compound & symmetry & system & functional & remark & result \\
\hline
HfNb$_3$WC$_5$ & #160 & Zr atom occupying a Hf lattice site, 1 in every 4 substituted & HSE06 & doubtful: the cells may differ in a second way, such as a distortion that only some of them made, so their differences needn't come from the stated change & mean density of states in a window of roughly ±0.4 eV centred on E$_F$ 0.261 states/eV per atom \\
(0 1 0)-oriented CrIrNi surface & #11 & film thickness 6.2 Å & TM & - & calculated band-gap energy 0.0 eV \\